At the PBEsol level, Cd3Hg3S3TeSe2(10-10) [P31m] (t_film = 6.4 Å) shows a surface energy of 0.25 J/m².

At the r²SCAN level, NaSnP(11-20) [P63mc] (t_film = 5.8 Å) (remark: doubtful: it includes the strain energy of another functional's geometry) shows a surface energy of 0.58 J/m².

At the r2SCAN+rVV10 level, the (010) surface of HfPdSi [Pnma] (7.7 Å film) (remark: doubtful: it includes the strain energy of another functional's geometry) shows a surface energy of 2.71 J/m².

At the PET-OMAD-S (machine-learned potential) level, InAl2GaAs3Sb(0 1 0) [Cm] (t_film = 4.2 Å) shows a surface energy of 0.54 J/m².

According to EAM (force field), CuAl7(0 1 0) [Cmmm] (t_film = 5.8 Å) has a surface energy of 1.08 J/m².

At the RPBE level, WMo(0 1 0) [Cmmm] (t_film = 6.7 Å) (remark: doubtful: it includes the strain energy of another functional's geometry) shows a surface energy of 2.93 J/m².

According to PET-OMAD-S (machine-learned potential), the (10-10) face of nickeline (nickel arsenide) (t_film = 12.7 Å) has a surface energy of 0.91 J/m².

According to PBE, Sc3Al2N5(0 0 1) [Immm] (t_film = 22.8 Å) (remark: doubtful: it includes the strain energy of another functional's geometry) has a surface energy of 2.65 J/m².